Simulation summary

When Ba-doped polar orthorhombic HfO₂ (Pca2₁) with Ba on 3.12% of cation sites and charge-compensating vacancies on 1.56% of O sites ((001) film, +2% biaxial strain, Hf₃₁BaO₆₃ SQS cell, homogeneous polarization switching via Pbcm with O crossing the cation planes) is calculated with HSE06 on r2SCAN+rVV10 geometries, the calculated band gap (at the transition state) is 4.76 eV.

We ran rev-vdW-DF2//r2SCAN+rVV10 on AlHMe2 adsorbed on Si(100)-(2×1), with one Cl on each dimer atom (coverage 0.85 per nm², reacted: split into AlCH4Cl (with Cl from the surface, on Cl) and CH3 (on Si), 1 Al-C bond opened) (remark: not checked against measurements; counts from the monomer, though the vapour can be largely dimers; other products may be lower) and found that its reactive adsorption energy from the gas (negative if exothermic) is -1.32 eV.

We ran harmonic transition-state theory on rev-vdW-DF2 on the reaction HI* → H* + I* on N-terminated ε-TaN(10-11) (remark: this method missed its lab check on barriers) and found that its log10 of the forward rate constant in s⁻¹ (200 °C) is 11.0, its log10 of the forward rate constant in s⁻¹ (300 °C) is 11.3, its log10 of the forward rate constant in s⁻¹ (400 °C) is 11.5, its log10 of the backward rate constant in s⁻¹ (300 °C, per site at unit coverages) is -9.9 and its log10 of the reaction probability per collision from the gas (300 °C) is 0.0.

When an extra Al atom in hydrogenated amorphous silicon carbonitride (SiCN:H) with 21% H (charge 0, mean over cells) is calculated with r²SCAN (remark: not checked against measurements; the glass is a bond-switching model; the guest binds to a flaw of the glass in some cells; charge or spin leaves the guest in some cells; a lower path may be missing), the barrier to migrate 10 Å from its lowest site is 5.48 eV.

When Ge-doped polar orthorhombic Hf₀.₅Zr₀.₅O₂ (Pca2₁) with Ge on 9.38% of cation sites (stress-free, Zr₁₅Hf₁₄Ge₃O₆₄ SQS supercell, one configuration) is calculated with r²SCAN, the mean static permittivity (at fixed strain) is 28.2, the static permittivity along the long axis a (at fixed strain) is 19.8, the static permittivity along b (at fixed strain) is 31.8 and the static permittivity along the polar axis c (at fixed strain) is 33.2.

When surface-bound CH₃OH on PtSi (011) in the b < a < c axis setting, Si-terminated is calculated with r2SCAN+rVV10//rev-vdW-DF2 (remark: the same calculation in rev-vdW-DF2 missed its lab check), the adsorption energy (negative if bound) is -1.03 eV and the formation energy (against CH4(g), H2O(g) and H2(g)) is 0.25 eV.

When the gas-phase dipolar dissociation e⁻ + Fe(CO)₃ → Fe(CO)₂⁻ + CO⁺ + e⁻ is calculated with B2GP-PLYP-D3(BJ)//ωB97X-D3(BJ) (remark: not checked against measurements; spin-contaminated; a ground state's spin is unsure), the thermochemical threshold energy at 0 K is 15.22 eV.

We ran rev-vdW-DF2 on atomic hydrogen overlayer on the ruthenium (0001) surface (1.02 nm² surface supercell) and found that its work function (9.8 per nm²) is 5.28 eV, its mean Bader charge per adsorbate (9.8 per nm²) is -0.24 e, its work function (11.8 per nm²) is 5.26 eV, its mean Bader charge per adsorbate (11.8 per nm²) is -0.24 e, its work function (13.8 per nm²) is 5.24 eV and its mean Bader charge per adsorbate (13.8 per nm²) is -0.23 e.

We ran HSE06-D3//r2SCAN+rVV10 on H₂S on the bare dimer-reconstructed (100) surface of diamond, (2×1) with symmetric dimers (coverage 0.99 per nm², reacted: split into SH (on C) and H (on C), 1 S-H bond opened) (remark: the same calculation in r2SCAN+rVV10 missed its lab check; other products may be lower) and found that its reactive adsorption energy from the gas (negative if exothermic) is -2.97 eV.

When a missing O atom near the interface of SiO₂ with 4H-SiC(112̄0) (z = 2.2 Å into a-SiO₂ (z = 0 at interface 2), bonding neighbors: 2 Si) is calculated with TASK (remark: one site in one model; one charge is only metastable; not converged with the cell's size; the same calculation in HSE06 missed its lab check), the transition level above valence band of 4H-SiC (+2/0) is -0.80 eV.

We ran PBE0-D3(BJ)//ωB97X-D3(BJ) on the gas-phase dissociative ionization e⁻ + MoOCl(NMe2) → MoOCl + NMe2⁺ + 2 e⁻ (remark: not checked against measurements; a ground state's spin is unsure; the ion is taken intact, though it has a lower isomer) and found that its thermochemical threshold energy at 0 K is 11.96 eV.

When the gas-phase dissociative electron attachment e⁻ + AlCpCl2 → AlCl2 + Cp⁻ is calculated with PBE0-D3(BJ)//ωB97X-D3(BJ) (remark: not checked against measurements), the thermochemical threshold energy at 0 K is 1.63 eV.

When an intermediate of the gas-phase oxidative addition RhCp(CO) + CH4 → RhH(CH3)Cp(CO) (singlet state, old and new bonds both present) is calculated with ωB97X-D3(BJ), the entropy at 298 K and 1 bar relative to the separated reactants is -124.7 J/(mol K) and the total Hirshfeld charge on the first reactant's atoms is -0.04 e.

When the reaction Ti-O + H2 → Ti-H + H-O of one molecule with one Ti-O bond in a-TiO₂ (one scissile bond of 1.83 Å selected for a low-lying transition state, with 6 O around the target Ti and 2 Ti around the leaving O, whose other bond is at 146° to it) is calculated with PBE0-D3(BJ) on r2SCAN+rVV10 geometries (remark: the same calculation in r2SCAN+rVV10 missed its lab check on reaction energies; a learned potential made the glass; other bonds change too; the search is unsure in glasses with a metal; reducing the cations instead may be far more favourable; the attacked bond doesn't fully break), the reaction energy (from the free gas and the empty glass, negative if favourable) is 0.59 eV.

We ran r2SCAN+rVV10 on the etch step (*Ge)(*GeH)(*Si)Si(OH) + H2O(g) → (*GeH)(*Si)Si(OH)2 + *GeH (H2O breaking the Si-Ge back bond) on H/Si₀.₅Ge₀.₅(100)-(2×1) at a coverage of one H on each dimer atom (reacting Si initially bonded to O (1.66 Å), Si (2.36 Å), Ge (2.40 Å) and Ge (2.47 Å), breaking the 2.40 Å bond, cell area 1.22 nm²) (remark: one random arrangement of the alloy; so low a frequency is only rough) and found that its lower bound on the transition state's imaginary frequency is 180 cm-1.

We ran r2SCAN+rVV10 on an M-phase (P21/c) HfO₂ (111) film with 10 layers of metal ions and vacuum on both sides (adsorbate-free) (remark: not checked against measurements) and found that its mean bond length in cation layer 1 (counted from the surface, mean of both faces) is 2.100 Å, its mean bond length in cation layer 2 (counted from the surface, mean of both faces) is 2.122 Å, its mean bond length in cation layer 3 (counted from the surface, mean of both faces) is 2.124 Å, its mean bond length in cation layer 4 (counted from the surface, mean of both faces) is 2.125 Å and its mean bond length in cation layer 5 (counted from the surface, mean of both faces) is 2.125 Å.

We ran HSE06 on a Ca vacancy neighboring Cu replacing Ca in fluorite calcium difluoride (lowest-energy structure on the migration pathway) (remark: a rival form or path lies close; not checked against measurements) and found that its relaxation volume (charge -2, Fermi level at the valence band top) is 14.1 Å³ and its relaxation volume (charge -2, Fermi level at the conduction band bottom) is -10.3 Å³.

When a surface Ti atom (bonded to 5 N, and to Cl of the adsorbate; 0.1 Å below the adsorbate-free surface's top heavy atom) beside intact adsorbed SiMe3Cl on clean TiN(100) (coverage = 0.86/nm2) is calculated with RPBE ΔSCF on r2SCAN+rVV10 geometries (remark: its lab check passed, but had no case like this; its calibration, in a metal, may not carry over; at best metastable, as a reacted form is lower), the core-level Ti 2p3/2 binding energy (from the Fermi level, calibrated to one measured line) is 454.82 eV.

When one He atom in borophosphosilicate glass (BPSG) with 3 B and 2 P atoms per 14 Si atoms (Si₂₈B₆P₄O₇₅ cell) (at one cell's bottleneck, in a ring of 5 Si, 3 B, 1 P and 9 O atoms, centred 1.91 Å from the nearest atom of the undisturbed glass, closest contact He to B 2.22 Å) is calculated with r2SCAN on r2SCAN+rVV10 geometries (remark: not checked against measurements; the glass is a bond-switching model), the barrier to permeation (highest point of the easiest path through the glass, relative to the free gas) is 0.38 eV and the barrier to diffusion (highest point of the easiest path through the glass, relative to the lowest site) is 0.39 eV.

When the (111) surface plane of titanium disilicide (TiSi₂) [Fddd] (outer planes as cut: Si/Si/Ti/Ti at depths of 0.0/0.9/1.3/2.2 Å, axes: 4.8 × 8.3 × 8.5 Å) is calculated with RPBE//rev-vdW-DF2 (remark: not checked against measurements), the surface energy is 1.42 J/m2.

We ran r2SCAN-D4//PBE0-D3(BJ) on the gas-phase reaction Zn(OtBu)2 → Zn(OH)(OtBu) + Me2C=CH2 (remark: not checked against measurements) and found that its activation enthalpy at 298 K (one step) is 225.3 kJ/mol.

When hydrogen atom adsorbed on the clean (110) facet of IrO₂ (adsorbate loading of 0.83 per nm²) is calculated with RPBE (remark: the thin slab distorts), the shortest bond from adsorbate H to surface O is 0.97 Å.

When Zr on Mo's site in 3R-MoS2 [R3m] is calculated with HSE06 (remark: a further charge may be stable), the highest stable charge is 0.00 e and the lowest stable charge is -2 e.

When the 180° domain wall on (100) in polar orthorhombic (Pca21) ZrO2 (with the tetragonal pattern reversed and the polar layers in register, at -2% biaxial strain across the polar axis) is calculated with PBEsol (remark: not checked against measurements), the wall energy is 144.5 mJ/m², the barrier for the whole wall to move one step (with oxygen crossing the cation plane) is 42.6 mJ/m² and the change in polarization across the wall (with oxygen crossing the cation plane) is 129.4 μC/cm².